Calculated properties

Compound & Case & Method & Remark & Result \\
\hline
unsupported 6-cation-layer HfO2 (010) slab cleaved from the monoclinic P21/c phase & 2 Cl in place of one O, substitution density 1 per 26 Å² on each surface & r²SCAN on r²SCAN+rVV10 geometries & not checked against measurements & surface energy (mean of both faces, relative to the crystal and free HCl and H2O at 0 K) 1.26 J/m2; energy relative to the bulk monoclinic (P21/c) phase and free HCl and H2O at 0 K 345.2 meV per cation; energy change from the bare film (per O replaced by 2 Cl, taking up HCl and giving off H2O, negative if favorable) -0.500 eV; magnitude of the difference between its faces' vacuum levels 0.02 eV \\
the gas-phase dissociative ionization e⁻ + SiF3(NH3) → SiF3⁺ + NH3 + 2 e⁻ & - & B2GP-PLYP-D3(BJ)//ωB97X-D3(BJ) & not checked against measurements & thermochemical threshold energy at 0 K 9.51 eV \\